Computed values

crystal  system  functional  remark  ΔE of ligand uptake [eV]
α-AlF₃ (112̄0) surface  reaction AlCl* + F* + SiCl4(g) → AlCl2* + SiFCl3(g) at a top Al atom (originally bonded to 5 F), 1.39 nm² surface cell  RPBE//r2SCAN+rVV10  not checked against measurements; a state may be metastable  0.53
Cl-terminated m-HfO₂(1̄11) (9.2 Cl nm⁻²)  reaction HfI2* + Cl* + HI(g) → HfI3* + HCl(g) at a top Hf atom (originally bonded to 4 O and 3 Cl), 1.31 nm² surface cell  HSE06-D3(BJ)//r2SCAN+rVV10  not checked against measurements; includes the strain of a crowded layer; may include a rearrangement of the surface  -0.07